Calculated properties

a (21-30) 180° domain wall decorated with a nitrogen vacancy in wurtzite AlN (IDB* model, kink interval 2½ cells, step mechanism: kink motion, charge: +3, wall area per defect: 82 Å²) was studied in LDA on r2SCAN+rVV10 geometries (remark: not checked against measurements), where its energy barrier for moving the defect-free domain wall over the same wall area equals 0.976 eV.